DFT results

Formula  Space group  Case  Functional  r2SCAN rms vibrational amplitude of Hg per Cartesian direction at 298 K [Å]
HgZnSeS  R3m, No. 160  element: Hg  r2SCAN, harmonic  0.174